Computed values

With r2SCAN+U, we obtain for K3CoO4 (Pnma) a shear elastic modulus of 14 GPa and a modulus of elasticity in tension of 38 GPa.